Calculated properties

r2SCAN+rVV10 run on HgGe2Sb2 (R-3m), (10-14) surface finished: surface energy σ = 0.6 J/m2
r2SCAN+DMFT at 600 K with no U on the anions and a fixed double counting run on Mn7SnN2 (P4/mmm) finished: paramagnetic gap from the DMFT optics calculation = 0.0 eV, R(5000 nm) from DMFT = 79 %, share of incident solar energy absorbed by a flat surface in DMFT = 43.3 %
r²SCAN run on BaCaCoN2 (C2/m) finished: phonon mean-free-path at a normalised accumulated thermal conductivity of 0.5 at room temperature (Peierls–Boltzmann equation, r²SCAN) = 42.6 nm, r2SCAN BTE 4ph share of heat-carrying phonon scattering at room temperature = 5.4 %
r2SCAN+rVV10 run on Ba2AsCl (R-3m) finished: ΔE_f = -2.0 eV per atom
r²SCAN run on tristrontium aluminate (I4/mmm) finished: lattice thermal conductivity along the most conductive direction at room temperature (BTE, r2SCAN) = 10.19 W/(m K)
HSE run on NaBiSe2 (R-3m) finished: computed smallest direct gap = 1.83 eV, computed energy gap including spin-orbit interaction = 1.08 eV
r2SCAN, at 300 K with vibrations run on ordered ZnGe0.5Si0.5P2 (I-4) finished: vibrationally corrected r²SCAN volume at room temperature = 19.55 Å³/atom
the RPA on formation and cohesion (on r2SCAN's orbitals) run on Ti5CN4 (R-3m) finished: atomisation energy per atom within the random phase approximation (RPA) = 6.53 eV per atom